Computed values

## Ru3NbGe2(110) surface [No. 123], 8.5 Å film
MACE-MPA-0 (machine-learned potential) results
surface energy: 1.63 J/m2

## La2Y2Ge2O [I4/mmm], (100) surface, 9.1 Å film
HSE06 results
remark: doubtful: it includes the strain energy of another functional's geometry
surface energy: 1.03 J/m2